Simulation summary

Task: estimate the r2SCAN with the gap of HSE06, with independent particles result for orthorhombic Cu₃NbTe₂S₂ (Cmm2, No. 35).
Answer: largest principal refractive index at 1310 nm 3.05

Task: estimate the r2SCAN with the gap of HSE06, with independent particles result for chalcopyrite GaAlAs₂ (I4̄2d, No. 122).
Answer: largest principal refractive index at 1310 nm 3.11